Calculated properties

We ran r²SCAN on CdMgZn2O4 (#38) (remark: doubtful: it includes the strain energy of another functional's geometry) and found that its energy of mixing from CdZn3O4 and CdMg3O4 in the Amm2 structure is -3.019 meV/atom.